DFT results

Compound	Symmetry	System	Method	Nearest-neighbor W–O distance [Å]	Radial force constant of the shortest W–O pair [eV/Å²]	Tungsten–oxygen separation for the 2nd to 3rd closest neighbouring oxygen atoms [Å]	W–O stretching force constant for the 2nd to 3rd nearest O atoms [eV/Å²]	4th shortest W–O interatomic distance [Å]	k_stretch(W–O) for the 4th nearest O [eV/Å²]
beta-Ga2O3	C2/m	W on Ga's site, octahedral Ga site, charge +2, 1 unpaired electron	DFT-PBEsol	1.92	12.6	1.94	14.6	1.96	10.1